Ta4AlSi (No. 124), neutral Va_Ta center, pure-element reservoirs, 24-atom supercell | r²SCAN | ΔEf: 3.4 eV
CrSeI (No. 11) | HSE06 | directional harmonic mean hole mass ⟨1/mh*⟩⁻¹: 0.666 m₀ | largest local magnetic moment (spin contribution): 3.198 Bohr magnetons
IrNi3 (P4/mmm), Pt substituting for Ir, 1 in 8 | r²SCAN | density of electronic states g(E) within roughly 0.4 eV on either side of the Fermi level: 1.192 states/eV per atom | spin polarization ratio near the Fermi energy: -45.31 % | net spin magnetic moment per cell: 22.9 Bohr magnetons | largest local magnetic moment (spin contribution): 0.852 Bohr magnetons
HfCoAl2 (No. 123), Zr_Hf center, site fraction 1/8 | HSE06 | density of electronic states g(E) within roughly 0.4 eV on either side of the Fermi level: 0.396 states/eV per atom | largest local magnetic moment (spin contribution): 1.407 Bohr magnetons